First-principles data

Al₄PAsSb₂ in I4̄, neutral vacancy on the As sublattice (VAs), 40-atom supercell, referenced to the pure elements | DFT-HSE06 (remark: doubtful: it includes the strain energy of another functional's geometry) | ΔE_f 4.2 eV
Pt₆AuGa in P4/mmm, neutral vacancy on the Ga sublattice (VGa), 32-atom supercell, referenced to the pure elements | GAM (remark: doubtful: it includes the strain energy of another functional's geometry) | ΔE_f 3.1 eV
CaIr₂Sn₂ in P4/nmm, neutral Ir on the Sn site (IrSn) (4-fold site), 30-atom supercell, referenced to the pure elements | DFT-HSE06 (remark: doubtful: it includes the strain energy of another functional's geometry) | ΔE_f 1.5 eV
ZrVPt₆ in P4/mmm, neutral vacancy on the Pt sublattice (v_Pt) (next to 8 Pt, 2 V and 2 Zr), 32-atom supercell, referenced to the pure elements | PET-OMat-S (machine-learned potential) | ΔE_f 2.1 eV